tetragonal Mn2Pd3Cu (P4/mmm) by HSE06 hybrid DFT (remark: doubtful: it relaxed to a cell whose proportions differ from the given one's by over 8%) -> formation enthalpy -0.57 eV/atom
monoclinic CdHgZnTe3 (Cm) by rMS-RPBEl (remark: doubtful: it includes the strain energy of another functional's geometry) -> formation enthalpy -0.36 eV/atom
tetragonal AlSc4Zr (P4/mmm) by optB88-vdW -> formation enthalpy -0.16 eV/atom
rhombohedral Ba2AuO2F (R-3m) by r2SCAN meta-GGA -> formation enthalpy -2.52 eV/atom
trigonal LuGa4AlP6 (P3m1) by HSE06 hybrid DFT -> formation enthalpy -0.62 eV/atom
cubic ordered RbCd0.5Zn0.5F3 (Fm-3m) by GGA-PBEsol -> formation enthalpy -2.49 eV/atom
tetragonal WZnAl2 (I-4m2) by PET-OMat-S (machine-learned potential) -> formation enthalpy -0.07 eV/atom
trigonal ordered Pb2ZnSe2.5Te0.5 (P-3m1) by HSE06 hybrid DFT (remark: doubtful: it includes the strain energy of another functional's geometry) -> formation enthalpy -0.51 eV/atom
hexagonal ScNiAl (P-62m) by PET-OMat-S (machine-learned potential) -> formation enthalpy -0.65 eV/atom
tetragonal Ti2CuNi3Al2 (P-4m2) by r2SCAN meta-GGA -> formation enthalpy -0.57 eV/atom
tetragonal BaPdTe (I4_1md) by N12 -> formation enthalpy -1.10 eV/atom
trigonal In2AlPAs2 (P3m1) by DFT-LDA (remark: doubtful: it includes the strain energy of another functional's geometry) -> formation enthalpy -0.28 eV/atom
tetragonal Ca2Se3 (I4_1md) by PET-OMat-S (machine-learned potential) -> formation enthalpy -1.44 eV/atom
tetragonal Li2ZnSiTe4 (I-42m) by r2SCAN meta-GGA -> formation enthalpy -0.61 eV/atom
hexagonal Mo2Si2C (P6_3/mmc) by HSE06 hybrid DFT (remark: doubtful: it includes the strain energy of another functional's geometry) -> formation enthalpy -0.05 eV/atom
In4GaAs5 (I-4) by r2SCAN meta-GGA -> formation enthalpy -0.40 eV/atom
rhombohedral YAuS2 (R-3m) by HSE06 hybrid DFT -> formation enthalpy -1.49 eV/atom
tetragonal ordered Mg0.4Hg0.6O (I4/mmm) by mBEEF (remark: doubtful: it includes the strain energy of another functional's geometry) -> formation enthalpy -1.10 eV/atom
rhombohedral NaIH6 (R-3m) by r2SCAN-L -> formation enthalpy 0.75 eV/atom
antiperovskite Co3MgC (Pm-3m) by HSE06 hybrid DFT (remark: doubtful) -> formation enthalpy 0.06 eV/atom
tetragonal CaCuAl6 (P4/mmm) by LAK -> formation enthalpy -0.19 eV/atom
monoclinic Li2TeSeO6F2 (Cm) by r2SCAN+D3(BJ) -> formation enthalpy -1.41 eV/atom
tetragonal TiV3NiZn (I4/mmm) by BEEF-vdW -> formation enthalpy -0.05 eV/atom
orthorhombic KGa2F7 (Cmmm) by GGA-PBEsol -> formation enthalpy -2.63 eV/atom